Calculated properties

Task: estimate the r2SCAN+rVV10 result for an unsupported (001) nanosheet comprising 6 cationic layers of orthorhombic Pca21-ZrO$_{2}$ (polarization axis c, +3% applied biaxial strain, 1 OH⁻ bound to the positively poled surface and as many H⁺ to the negatively poled one per 28 Å² cell) (remark: not checked against measurements).
Answer: total energy of the uncleaved crystal at matching strain relative to that of undeformed monoclinic bulk (space group P21/c) 111.5 meV per cation

Task: estimate the transition-state theory on r2SCAN+rVV10 result for (cyclopentadienyl)tris(dimethylamido)hafnium adsorbed on a full inhibitor layer of butylphosphonic acid (bound by BuPO3H2 + OH* → PC4H10O3* + H2O; 3.3 per nm²) on OH-terminated amorphous HfO$_{2}$ (6.7 OH nm⁻²) (1.19 nm² periodic slab, gas held at 10 Pa) (remark: not checked against measurements; one patch of a glass that a learned potential made; with estimated vibrations).
Answer: base-10 logarithm of the equilibrium fractional coverage of the intact adsorbate at 250 °C, without reactions -7.9